Computed values

- Co2FeSi (Fm-3m): PBEsol+DMFT largest long-lived d-shell local moment in the paramagnetic state 2.482 Bohr magnetons, largest equal-time local magnetic moment of any d shell 2.696 Bohr magnetons
- FeSi-type RuSi, Pd_Si, 12.5% Pd: PBEsol+DMFT largest long-lived d-shell local moment in the paramagnetic state 0.134 Bohr magnetons, largest equal-time local magnetic moment of any d shell 1.472 Bohr magnetons
- La5CoAu2(010) surface (Pbam), 12.4 Å film: PBEsol+DMFT largest long-lived d-shell local moment in the paramagnetic state 0.032 Bohr magnetons, largest equal-time local magnetic moment of any d shell 1.407 Bohr magnetons, m*/m_band 1.010
- face-centered cubic Co: PBEsol+DMFT largest long-lived d-shell local moment in the paramagnetic state 0.729 Bohr magnetons, largest equal-time local magnetic moment of any d shell 1.613 Bohr magnetons, m*/m_band 2.191